{"compound": "M'-lutetium tantalate", "system": "-0.75% biaxial strain in the (010) plane", "method": "HSE06", "k at 589 nm": 0.000}
{"compound": "Fe5PtCoNi3", "space_group": "P4mm", "system": "-0.8% biaxial strain in the (001) plane", "method": "PBEsol", "strain component in the direction normal to (001) [%]": 0.959}